DFT results

zinc-blende AlAs (F-43m), O on As's site, charge -1, O relaxed off the site, no free-carrier scattering, 1e20 defects/cm³; PBEsol (partly with r2SCAN force constants) + T-matrix and Boltzmann transport (remark: the same calculation in r2SCAN missed its lab check on dopants that give free carriers; the defect's scattering is probably a little low); lattice thermal conductivity reduction at 300 K 61 %; extra thermal resistivity at T = 300 K 22 m K/kW
first intermediate in the aqueous cleavage of the Si-O bond of Si(OH)3-OB(OH)3⁻ (a cluster model of borosilicate glass) by H3PO4, 3 further explicit waters, etchant at 1 mol/L, associative path; at this point: adduct; ωB97M-V/SMD//B3LYP-D4; Wiberg bond order (WBO) of the silicon–oxygen bond to the leaving group 0.66; partial charge on the central Si from IAO population analysis 1.86 e; q_IAO(leaving O) -0.87 e
clean W(110), MoOCl4 adsorbed on a full inhibitor layer of butanethiol (bound by BuSH → C4H9* + S* + ½ H2; 2.7 per nm²), 1.48 nm² supercell; optB88-vdW//r2SCAN+rVV10 (remark: not checked against measurements; the inhibitors move aside, over an unknown barrier); molecular ΔE_ads (negative for binding) -2.29 eV
H interstitial in an amorphous In-Ga mixed oxide (In:Ga = 1:2 by moles of metal), total charge +1, hydroxyl O with neighbours Ga (1.92 Å) and In (2.13 Å), 2.05 Å between H and the next O; DFT-r2SCAN (remark: a learned potential made the glass; this method's wavenumbers just missed their lab check); ω(O-H), harmonic stretch 3540 1/cm; bond length d(O-H) 0.976 angstrom; Bader charge of H 0.62 e
single nitrogen atom substituted into the copper lattice 3.6 Å beneath the (100) face, structural relaxation displaces nitrogen from the site; r2SCAN+rVV10 on rescaled rev-vdW-DF2 geometries (remark: the same calculation in rev-vdW-DF2 missed its lab check on pure metals); substitutional impurity formation energy (μ_N set by gaseous NH3 minus 3/2 H2, μ_Cu by bulk solid Cu) 3.70 eV; solute segregation energy (zero at the corresponding site 5.4 Å deep, negative where this site is more stable) -0.01 eV
a 2-atom Nb cluster on monolayer WSe2, unreacted with the surface; HSE06+D3(BJ)//r2SCAN+rVV10 (remark: the same calculation in r2SCAN+rVV10 missed its lab check); energy of the heaped or upright form less the flat-lying form 0.51 eV
methylated amorphous SiO2 (a model of SiOCH), with 2.8 Si-CH3 and 1.4 OH per nm², carrying the product of O-H* + Ru(tmm)(CO)3 → O-Ru(CO)3(tmm·H)*, reaction Ru(CO)3(tmm·H)* + H2 → RuH(CO)3* + tmm·H2, at a gas pressure of 10 Pa, in a 1.45 nm² simulation cell; transition-state theory on HSE06-D3(BJ)//r2SCAN+rVV10 (remark: not checked against measurements; one patch of a glass that a learned potential made; the precursor's own reaction is doubtful; the slab may have a lower form); Arrhenius activation energy referenced to the adsorbed state at 250 °C 1.09 eV; log10 of the forward rate constant from the adsorbed state (s⁻¹) at 250 °C -0.2; log10(k_rev/s⁻¹) at 250 °C -3.6; activation energy from the local Arrhenius slope for gaseous product desorption at 250 °C 1.26 eV; log10[k_des(product) (s⁻¹)] at 250 °C 5.4; lg of the reactive collision probability at the surface at 250 °C -12.9
Al at the coincidence interface of Ru(0001) with bcc Ta(110), one solute atom per 0.76 nm², matched at 6:5 surface cells, rotated by 19.5°, Ta strained by 0.2% and -1.8%; DFT-r2SCAN (remark: this method missed its lab check; an idealized interface, with no sites tried inside the Ta; the conductor would break within itself first); Rice-Wang ΔW_sep per solute, solute retained on the cleaved Ta surface (< 0 embrittling) 0.84 eV; change in the Griffith work of interfacial separation due to the solute (solute on the Ta fracture surface) 0.18 J/m²
vacuum-separated Hf0.5Zr0.5O2 (-111) slab containing 5 cation layers and constructed from the monoclinic structure (space group P21/c), Hf and Zr planes interleaved one by one, -1.5% applied biaxial strain, both faces bare; r2SCAN+rVV10 (remark: not checked against measurements; the k-mesh can miss a band edge); EA (bulk band edge, higher-vacuum-level surface) 3.05 eV; bulk-referenced electron affinity (lower-vacuum-level side) 3.02 eV
4H-SiC, interstitial B (B_i); DD-RSH-CAM (remark: a lower state may be missing; this method missed its lab check on levels); emission FWHM at 300 K for electron capture in charge state +2 0.45 eV
4-atom Rh cluster on clean beta-phase Mo2N(001), most stable flat-lying geometry; DFT-PBEsol; closest Rh···Rh contact within the cluster 2.67 angstrom; d_min to surface N 1.89 angstrom; net atomic charge summed over the cluster, Bader method -1.86 e; sum of the Hirshfeld spin moments of the cluster atoms 0.0 Bohr magnetons; adhesion energy relative to the free cluster frozen in its supported geometry (positive = bound) 17.11 eV
reaction IrCl(CO)2* → IrCl(CO)* + CO* on Si-terminated IrSi(011) (axes b < a < c); r2SCAN+rVV10//rev-vdW-DF2 (remark: this method puts whole depositions too far uphill); reaction energy with each species adsorbed separately 0.25 eV
amorphous Al2O3, reaction Al-O + CH3OH → Al-OCH3 + H-O of one molecule with one Al-O bond, at one 1.81 Å bond picked as typical, with the attacked Al bonded to 4 O, and the leaving O to 4 Al at angles of 105°, 106° and 109° to the bond; r2SCAN+rVV10 (remark: a learned potential made the glass; other bonds change too; includes a lasting rearrangement of the glass); zero-point energy correction to the pre-reaction complex energy (relative to the free gas and the empty glass) 0.19 eV; reaction-energy zero-point correction ΔZPE (free gas and pristine glass as reference) 0.21 eV
the aqueous oxidation of the Ge-Ge bond of GeH2F-GeH3 (a cluster model of germanium) by H2O2, 3 further explicit waters, etchant at 1 mol/L, multistep oxidation; LC-ωPBE-D3(BJ)/SMD//B3LYP-D4 (remark: this method missed its lab check; the change with temperature is unreliable; ωB97M-V's barriers for Ge and SiGe are far above those from measured etch rates); decadic logarithm of the Eyring–Polanyi rate per bond in s⁻¹ at 80 °C with etchant at 1 mol dm⁻³ -11.1
the gas-phase reaction Al(CH3CH(CH3)O)(CH3)2 → AlH(CH3)2 + CH3C(CH3)O; ωB97M-V//PBE0-D3(BJ) (remark: this method missed its lab check on main-group barriers; the saddle lies below the separated products); single-step activation enthalpy at 298 K 133.0 kJ/mol
Ir (Fm-3m), Rh on Ir's site at the 1/2⟨110⟩ 60° dislocation, Burgers vector 1/2⟨110⟩, line along ⟨110⟩, glide plane (111), one defect per 8.1 Å of line; DFT-PBEsol; Rh nearest-neighbour distance at the dislocation core 2.58 angstrom; q_Löwdin(Rh) at the dislocation core 0.12 e; distance from the dislocation core center to the most stable site 6.2 angstrom; excess Voronoi volume of its most stable site in the clean dislocation core -1.8 %
Ga_i in amorphous Si2N2O, charge state 0, averaged over the lowest-energy site in each cell; DFT-r2SCAN (remark: this method missed its lab check; a learned potential made the glass; the guest binds to a flaw of the glass in some cells; an electronic state is unsure); nearest-neighbour distance from Ga 1.97 angstrom
low-density a-InGaZnO4 (ρ = 5.53 g/cm³), 24 Ga atoms, melt-quench model no. 5, without defects; HSE06 on r2SCAN geometries (remark: such values missed their lab check; a learned potential made the glass); ⁷¹Ga C_Q magnitude averaged over all sites 18.0 MHz; site-averaged magnitude of the ⁷¹Ga NMR quadrupolar coupling C_Q (21 sites with 4 O in the first coordination shell) 18.2 MHz; site-averaged magnitude of the ⁷¹Ga NMR quadrupolar coupling C_Q (3 sites with 5 O in the first coordination shell) 16.7 MHz
Sr:ZrO2 in the antipolar Pbca phase, 3.12 cation% Sr, with compensating V_O on 1.56% of O sites, epitaxial constraint: polar phase (001), biaxial strain +3%, orientation of lowest energy for this phase, 1 SQS, Zr31SrO63; r2SCAN+rVV10 (remark: not checked against measurements); min(apc, bpc, cpc) 4.923 angstrom; intermediate pseudocubic lattice parameter 5.218 angstrom; maximum pseudocubic lattice parameter 5.440 angstrom
gas-phase dissociation MoMeCl2⁻ → MoCl2 + CH3⁻; ωB97M-V//ωB97X-D3(BJ) (remark: not checked against measurements); ΔE of dissociation at 0 K 4.52 eV
NiSi2 (#225), randomly placed interstitial C atoms, concentration of 12.1 per 100 host sites; DFT-PBEsol (remark: the lattice partly rebuilt itself on relaxing; a cell changed shape, which a film might not allow); typical C–C NN distance 3.13 angstrom; typical nearest-neighbor distance from C to Ni 1.97 angstrom; typical nearest-neighbor distance from C to Si 1.85 angstrom; typical Ni–Ni NN distance 3.46 angstrom; typical nearest-neighbor distance from Ni to Si 2.26 angstrom; typical Si–Si NN distance 2.51 angstrom
Ga-Zn-O in the amorphous phase (Ga:Zn at. ratio 1:1), Zn atom (neighbours O at 1.93, 2.00 and 2.03 Å; H at 1.60 Å; nearest metal Ga at 2.90 Å; 1.6 Å from the defect) at interstitial H (charge -1; as H on metal; nearest metals Zn at 1.6 Å, Zn at 1.9 Å, Ga at 2.2 Å, Ga at 3.0 Å and Ga at 3.1 Å); HSE06 ΔSCF on r2SCAN geometries (remark: not checked against measurements; a learned potential made the glass; usually not the lowest form at this charge; without the cell's charged background, about 0.2 eV higher per unit of positive charge); ΔBE(Zn 2p) relative to the Zn mean in the defect-free film -0.01 eV
ScAl3 (#221), free-standing 0.71 nm thick (111) film, 3-atomic-layer-thick film; DFT-r2SCAN; Fermi-level DOS per atom 0.456 states/(eV atom)
FeBr(CO)⁻ formation from gaseous FeBr(CO)2 by electron-induced dipolar dissociation with loss of CO⁺; ωB97M-V//ωB97X-D3(BJ) (remark: not checked against measurements; unsure, as CCSD(T) disagrees; a ground state's spin is unsure; spin-contaminated); reaction threshold energy from thermochemistry at 0 K 13.53 eV
initially bare monoclinic HfO2(-111), then modified (O replaced by 2 F: 0.8 per nm²), recoil ejection of HfF from the surface, kick along the outward normal to the group HfF as a whole with ligands that it shared with its neighbours, which has 5 Hf-O, 1 Hf-F and 1 F-Hf bonds to the surface and whose Hf lies 1.23 Å below the highest atom, 1.31 nm² cell at 0 K; RPBE on r2SCAN geometries (remark: not checked against measurements); single-point removal energy of neutral HfF with no geometry optimization 19.09 eV
gaseous Zn(iPr-amd)(C2H5), 10 Pa in 100 Pa of N2, iPr-amd: N,N'-diisopropylacetamidinate; unimolecular rate theory on ωB97M-V//PBE0-D3(BJ) (remark: this method missed its lab check on main-group rates; faster routes may be missing); log10 of the total first-order rate constant for one-step unimolecular decomposition, in s⁻¹, at 100 °C -14.5; log10 of the total first-order rate constant for one-step unimolecular decomposition, in s⁻¹, at 200 °C -8.8; log10 of the total first-order rate constant for one-step unimolecular decomposition, in s⁻¹, at 300 °C -5.0; log10 of the total first-order rate constant for one-step unimolecular decomposition, in s⁻¹, at 400 °C -2.0; temperature giving a total first-order rate constant of 0.01 s⁻¹ for one-step unimolecular decomposition 400 °C
Mo (Im-3m), Cu on Mo's site; DFT-r2SCAN (remark: not checked against measurements); solution energy of Cu relative to bulk Cu 1.16 eV
2H-MoS2 (P63/mmc), interstitial Ru, in the growth that favours it most, with chemical potentials relative to the elements of 0 eV for Ru; r2SCAN+rVV10 with HSE06 band edges (remark: a lower state may be missing; not checked against measurements); E_form at the VBM (q = +2) 1.92 eV; E_form at the VBM (q = +1) 2.37 eV; E_form at the VBM (q = 0) 2.74 eV; E_form at the VBM (q = -1) 3.56 eV; E_form at the VBM (q = -2) 4.78 eV; E_form (EF at midgap) 2.74 eV
aqueous cleavage of the Si-O bond of SiH2(SiH3)-OH (a cluster model of silicon) by HF with H3O⁺, associative route in 1 M pre-associated etchant with 3 extra explicit solvent waters; DLPNO-CCSD(T)/CBS//B3LYP-D4 plus ωB97M-V/SMD solvation (remark: this method missed its lab check; no saddle was found, so a constrained structure stands in for it); relative free energy of TS2 at 25 °C (Si-O cleavage, separated reactants taken as zero) 9.8 kJ/mol
gaseous CF2Cl, name: chlorodifluoromethyl radical; ωB97M-V//ωB97X-D3(BJ); positive-ion energy change on relaxing from the neutral's geometry -1.58 eV; ΔE_relax (anion, neutral geometry → anion geometry) -1.39 eV
fully passivated Ge(100)-2×1 with one OH on each dimer atom along one side of the row and one H on each along the other, band of the O-H stretch of OH bonded to Ge (2 modes per cell) at the reacting site after the step O-H* + MoO2Cl2 → O-MoO2Cl* + HCl, cell area 1.3 nm²; r2SCAN+rVV10 (remark: not checked against measurements; this method's intensities are noisy on Si and Ge, and weak ones by twofold or more; the product may have lower forms); surface-normal component of the infrared intensity per cell 46 km/mol
perovskite (SrTiO3)_4 containing 1 Sr-site La and 1 Ti-site Al, lowest-energy config. found, fully strained (001) epi film on SrVO3, SG P2; DFT-PBEsol (remark: not checked against measurements; for one orientation of the dopants); lowest Γ-point optical phonon frequency (20-atom cell, no LO-TO splitting) 51 1/cm; maximum optical phonon frequency at Γ (20-atom cell, LO–TO splitting neglected) 816 1/cm